Computed values

formula; case; method; remark; trap energy E_T − E_V for the 0/-1 transition, with respect to the a-ZrO2 valence band [eV]
oxygen-vacancy–chlorine complex near the interface of an amorphous ZrO2 film on amorphous Al2O3; 0.1 Å into the a-Al2O3 from interface 1; HISS; "one site in one model; the glass itself may hold the carrier; the same calculation in HSE06 missed its lab check"; 5.73